Computed values

formula & space group & case & theory & remark & result \\
\hline
Ca$_{2}$FeAlPO$_{3}$ & P4/nmm, no. 129 & double counting: following, kelvin: 600 & PBEsol+DMFT at 600 K & - & proportion of states on the magnetic ions at the poorer edge of the DMFT band gap, defined as 0 if the gap is absent or set by a broad band 0.00 % \\
Ag$_{6}$Pb$_{3}$ZnFe$_{2}$S$_{12}$ & I$\bar{4}$, no. 82 & - & DFT-r2SCAN & the magnetic order is undecided & total magnetic moment per atom 0.3 μB/atom \\
GdRhTe & F$\bar{4}$3m, no. 216 & - & DFT-r2SCAN & - & average volume per atom 23 A^3/atom \\
Bi4GeTe7 & P-3m1 & - & r²SCAN, of the electrons alone, at long wavelengths & - & double refraction 1.032; refractive index 5.217 \\